Computed values

Calculations on Pb2ZnSnTe4 in P2/m with r2SCAN yield a volume per atom of 31.2 Å3/atom.
With HSE06+D3(BJ), we obtain for W2VSe4Te2 in P3m1 (remark: doubtful: it includes the strain energy of another functional's geometry) a ΔHf of -0.49 eV/atom.
Calculations on C18H12P4 in P-1 with HSE06+D3(BJ) yield an effective mass of electrons of 1.09 m0.
Calculations on Cd3PbSe2Te2 in Fmm2 with PET-OMat-S (machine-learned potential) yield an incompressibility of 33 GPa.
Calculations on UBC in Cmcm ((001)-plane biaxial strain: +2.4%, cell clamped out of plane) with PBEsol yield a frequency of the lowest Γ-point optical mode (negative values denote imaginary frequencies) of 122.3 cm^-1.
With SG4, we obtain for KTaSe2 in P63/mmc an elastic Debye temperature θD of 289.9 K.
Calculations on WTiSiC3 in P3m1 with RPA@PBEsol (remark: doubtful: it includes the strain energy of another functional's geometry) yield a ΔHf of 0.16 eV/atom.
With r2SCAN, we obtain for La2Y3LuO9 in P3m1 a direction-averaged hole mass mh (harmonic mean) of 8.496 m0.